Simulation summary

reaction Mo(CH2CHCH2)Cp(CO)2* → MoCp(CO)2* + CH2CHCH2* on Mo(110) precovered with 4.6 O per nm², surface cell area 1.75 nm²; rev-vdW-DF2 (remark: this method missed its lab check on clean surfaces' barriers; the clean surface's value is doubtful); coverage-induced shift of the transition-state energy from its clean-surface value, both relative to the gas phase: 0.72 eV
fourth intermediate in the aqueous cleavage of the Ge-O bond of Ge(OH)F2-OSiH3 (a cluster model of SiGe's oxide) by H3PO4, 3 further explicit waters, etchant at 1 mol/L, associative path; at this point: adduct; ωB97M-V/SMD//B3LYP-D4; Ge-O Wiberg bond order (bond to the leaving group): 0.35; IAO atomic charge at the Ge centre: 1.78 e; q_IAO(leaving O): -0.81 e
4H-carborundum, Be on the C site, 4H polytype, charge +1, spin 3/2, on the quasi-cubic site of C, about C3v symmetry, nucleus: Si with 4 C at 1.87 to 1.89 Å, 4.79 Å from the atom with the most spin, mean of 6 alike; DD-PBE0 on HSE06 geometries (remark: this charge is never the stable one); N↑ − N↓ in the atom's Voronoi cell: 0.014 electrons
copper (Cu) [Fm-3m], ordered alloy with Zr substituting for 1 of 16 Cu atoms, Cu₁₅Zr (neutral, Fmmm), loaded in tension along [110] with the transverse and shear stresses relaxed; DFT-r2SCAN; strain energy at 1% tensile strain: 0.4 meV/atom; strain energy at 2.5% tensile strain: 2.4 meV/atom; strain energy at 3.8% tensile strain: 4.9 meV/atom; strain energy at 4.4% tensile strain: 6.3 meV/atom; strain energy at 5% tensile strain: 7.8 meV/atom; strain energy at 6.2% tensile strain: 10.6 meV/atom
amorphous InGaZnO_x (In/Ga/Zn molar ratio 3/1/2), O atom (of a hydroxyl; neighbours In at 2.12 Å (which has 5 O), In at 2.14 Å (5 O); H at 0.981 Å; 0.98 Å from the defect) at interstitial H (charge +1; as a hydroxyl; nearest metals In at 2.6 Å, In at 2.7 Å, In at 2.7 Å, Zn at 2.9 Å and Ga at 3.0 Å); LAK with a full core hole on r2SCAN geometries (remark: such values missed their lab check; a learned potential made the glass; the structure isn't a minimum in HSE06); change in oxygen K-edge X-ray absorption onset energy from that of the same atom without the defect: 1.99 eV; O K-edge XAS spectral centroid relative to that of the same atom in the absence of the defect: 1.20 eV
bare amorphous Al2O3, one impact of a neutral 15 eV Ar atom, incident along the normal, on a line that passes 0.79 Å from O 0.6 Å below the top and 0.88 Å from Al 1.2 Å below the top, slab at 0 K; r2SCAN molecular dynamics (remark: the total energy wasn't well conserved; one trajectory, not a mean; a learned potential made the glass); final kinetic energy of the remaining atoms after 546 fs: 1.97 eV; end-of-run PE gain (after 546 fs): 2.10 eV; energy dissipated by the damping representing the surrounding solid by the end of the 546 fs run: 10.19 eV
GaN (0001) face bearing H₂O on one in four first-layer Ga atoms and OH on all the others, once it has adsorbed 3.8 HF/nm², 1.05 nm² surface cell; r2SCAN+rVV10 (remark: a rebuilt layer, which a real surface needn't reach; the polar slab has an unscreened field; the starting surface has a lower form); mean net atomic charge (Bader) after modification, surface Ga with 1 added F neighbours: 1.84 e; mean Ga–N back-bond length before modification, for back bonds that stay intact, surface Ga bonded to 1 of the added F: 1.951 Å; average length of the unbroken Ga–N back bonds after surface modification, for surface Ga atoms with 1 added F attached: 1.948 Å
amorphous oxide of Ga and Zn in the atomic ratio 1:1, O atom (bonded to 2 Ga and 1 Zn; 2.57 Å from the defect) at an O vacancy with one H 4.0 Å away (charge -1; as H on metal; the missing O was bonded to 2 Ga and 2 Zn; the metals nearest to the vacant site are Ga at 1.3 Å, Zn at 1.8 Å, Zn at 2.1 Å, Zn at 3.2 Å and Zn at 3.4 Å); DFT-r2SCAN (remark: not checked against measurements; a learned potential made the glass; metals trap two of the electrons; without the cell's charged background, about 0.2 eV higher per unit of positive charge; with the core hole its sign may differ); O 1s binding energy shift without final-state effects, relative to the O average in the defect-free film: -0.36 eV; change in the atom's initial-state O 1s binding energy on introducing the defect: -0.08 eV
ordered Hf₀.₅Zr₀.₅O₂ [Pc], Al-W pair (Al_Hf–W_Hf), polar orthorhombic phase, Hf and Zr in alternate (001) planes, charge -1, spin 1, about C1 symmetry, nucleus: O with 1 W at 2.06 Å, 1 Hf at 2.13 Å and 1 Zr at 2.14 Å, 2.06 Å from the atom with the most spin; DD-PBE0 on HSE06 geometries; ¹⁷O Fermi contact term: 2.40 MHz; ¹⁷O dipolar hyperfine coupling T (A∥ = a_iso + 2T): 2.36 MHz; nuclear quadrupole coupling constant of ¹⁷O: 2.65 MHz; N↑ − N↓ in the atom's Voronoi cell: 0.079 electrons
hydroxylated monoclinic HfO₂ (001) facet with 7.6 μ-OH groups per nm², Si atom (bonded to 4 F, and to O of the surface) of intact adsorbed SiF4, coverage = 0.95/nm2; r2SCAN on r2SCAN+rVV10 geometries; Si Bader charge (ground state): 3.27 e; Si Bader charge (core-hole state, incl. hole charge): 3.54 e; adsorbate Bader electron gain in the core-hole state (overstates charge transfer): 0.29
quartz (silicon(IV) oxide) [P3₂21], P-Sn pair (P_Si–Sn_Si), net magnetization 1 μB (q = 0), 0 μB (q = -1), metastable geometry for q = -1; DD-r2SCAN; ΔQ (0/-1): 4.57 amu^½ Å; maximum displacement of any atom between the q = 0 and q = -1 geometries: 0.53 Å
initial complex formed between RhCl₃ and HBr in the gas phase before the oxidative-addition step that yields RhHBrCl₃, spin multiplicity 1; ωB97X-D3(BJ) (remark: a ground state's spin is unsure); entropy relative to the separated reactants at 298 K and 1 bar: -123.2 J/(mol K)
amorphous In-Ga-Zn oxide (In:Ga:Zn = 2:1:3), Ga atom (bonded to 4 O; 3.98 Å from the defect) at interstitial H (charge -1; as H on metal; nearest metals In at 1.9 Å, In at 2.0 Å, In at 3.0 Å, Zn at 3.5 Å and Zn at 3.6 Å); DFT-r2SCAN (remark: such values missed their lab check; a learned potential made the glass; usually not the lowest form at this charge; includes a lasting rearrangement of the glass); quadrupole interaction constant C_Q of the ⁷¹Ga nucleus: -13.1 MHz; η_Q: 0.83
ZnSnO₃ with an amorphous structure, reaction Sn-O + H2O → Sn-OH + H-O of one molecule with one Sn-O bond, for one 2.02 Å bond chosen for a low-energy transition state, attacked Sn bonded to 5 O, leaving O bonded to 1 Zn and 2 Sn at 117° and 141° to that bond; r2SCAN+rVV10 (remark: this method missed its lab check on reaction energies; a learned potential made the glass; other bonds change too; the search is unsure in glasses with a metal; the energy may include a settling of the glass); ΔE_rxn (vs. free molecule + empty glass, negative = favourable): -0.07 eV
rutile tin(IV) oxide, Ta-vacancy pair (Ta_Sn–Vac_Sn), charge -2, spin 1/2, about C1 symmetry, nucleus: Sn with 6 O at 2.02 to 2.08 Å, 2.07 Å from the atom with the most spin; r2SCAN on HSE06 geometries (remark: the isotropic part lacks core polarization); a_iso(¹¹⁹Sn): 256 MHz; anisotropic ¹¹⁹Sn hyperfine coupling constant b (A∥ = a + 2b): 5.53 MHz
germanium vacancy close to the interface between SiO₂ and Si₀.₅Ge₀.₅(001) strained to the Si lattice constant, 9.1 Å deep in Si₀.₅Ge₀.₅ from interface 2, site coordinated by 2 Ge and 2 Si; DFT-HSE06 (remark: one site in one model; one charge is only metastable; this method missed its lab check); vertical transition level relative to the valence band maximum of Si₀.₅Ge₀.₅, q = -3 → -4: 1.46 eV; reorganisation energy released in charge state -4 after vertical charge transition from -3: 0.17 eV; vertical transition level relative to the valence band maximum of Si₀.₅Ge₀.₅, q = -4 → -3: 1.17 eV; reorganisation energy released in charge state -3 after vertical charge transition from -4: 0.12 eV; ΔQ (-3/-4): 3.2 amu^½ Å